First-principles data

cadmium-doped BAs (F-43m) with a dopant concentration of 5.7×10²⁰ atoms/cm³ (1.56% of the boron replaced), periodic array of neutral dopants, at the undoped r2SCAN lattice, no spin-orbit coupling; DFT-r2SCAN (remark: not checked against measurements; its carriers are neither clearly free nor bound; the valence band edge is ill-defined); theoretical mean height above the valence band edge of the impurity band in the forbidden gap: 0.07 eV; theoretical E_min − E_VBM for the impurity band in the gap: -0.08 eV; theoretical high-energy edge of the impurity band in the forbidden gap, measured from the top of the valence band: 0.28 eV; fractional occupancy f of the in-gap impurity band: 64 %; dopant (Cd) contribution to the in-gap defect band: 11 %; weight of the in-gap impurity band on the neighbors of Cd: 23 %
4H-SiC (P63mc), Si on C's site next to interstitial F, in its lowest form at each charge; DFT-HSE06 (remark: not checked against measurements); relaxation volume ΔV_rel of the -1 charge state, Fermi energy at the valence band edge: 23.6 Å^3; relaxation volume for q = -1, EF at the CBM: 23.3 Å^3; strain derivative of the defect formation energy, dE_f/dε, for biaxial tension in the (001) plane, q = -1, EF at the VBM: -562 meV/%; strain sensitivity of the defect formation energy under [100] uniaxial tensile stress, signed minimum over orientations (q = -1, Fermi level at VBM): -229 meV/%; max ∂E_form/∂ε for [100] uniaxial stress, tension positive, maximum taken over orientations, charge state q = -1, εF = VBM: -209 meV/%